DFT results

Within r2SCAN+rVV10, a neutral Bi atom on Si's site in clean strained-Si (001) surface (2×1, +3.0% in-plane strain) (cell cross-section 2.51 nm² parallel to the surface) (remark: a bare dimer is flat rather than buckled in some state; on this stretched face a flat dimer may be lower; the reference has a trapped carrier, so it depends on that one's depth) is found to have a mean length of the Bi atom's bonds to the host (in the second atomic layer) of 2.71 Å, a mean length of the Bi atom's bonds to the host (in the third atomic layer (between the dimer rows)) of 2.70 Å, a mean length of the Bi atom's bonds to the host (in the fourth atomic layer (between the dimer rows)) of 2.69 Å, a mean length of the Bi atom's bonds to the host (in the sixth atomic layer) of 2.65 Å and a mean length of the Bi atom's bonds to the host (in the ninth atomic layer) of 2.65 Å.
Within r2SCAN+rVV10, a neutral Bi atom on Ge's site in H-terminated Ge(001)-(2×1) (cell cross-section 1.28 nm² parallel to the surface) (remark: includes a rearrangement of the surface) is found to have a mean length of the Bi atom's bonds to the host (in the top atomic layer) of 2.73 Å.